First-principles data

[r²SCAN] KSb(PO4)2 in R-3m: magnetization M = 0.0 μB per atom
[r²SCAN+rVV10] Sr2RhTaO6 in #87: mass per unit volume = 7.43 g/cc, ΔE vs. competing phases = -41 meV/atom, cohesive energy (E_coh) = 6.32 eV/atom
[HSE] K2NiBr6 in #128: calculated bandgap = 0.9 eV
[r²SCAN+rVV10] RbMnH3 in #221: V/N = 13 A^3/atom